Computed values

When a neutral V vacancy in Ta2VO6 (P42/mnm) (36-atom cell) is calculated with DFT-PBE, the mean outward shift of the defect site's first shell of neighbours is 0.111 Å and the largest shift of a host atom is 0.153 Å.
When the neutral H interstitial (H_{i}) in ZnSe (32-site supercell) is calculated with DFT-PBEsol, the largest shift of a host atom is 0.592 Å.